compound & space group & theory & electron effective mass [electron masses] \\
\hline
SrAl$_4$O$_7$ & C2/c, monoclinic & DFT-r2SCAN & 0.44 \\
In$_2$TeSe$_2$ & Cm, monoclinic & DFT-PBE & 0.13 \\